First-principles data

wurtzite GaN [P63mc], interstitial F, charge 0, spin 1/2, about Cs symmetry, nucleus: Ga with 1 F at 1.87 Å and 3 N at 1.90 to 1.92 Å, 3.03 Å from the atom with the most spin; r²SCAN on HSE06 geometries (remark: this charge is never the stable one); nuclear quadrupole coupling constant (NQCC) of gallium-69 70.1 MHz; atomic spin population (Voronoi partitioning) 0.000 electrons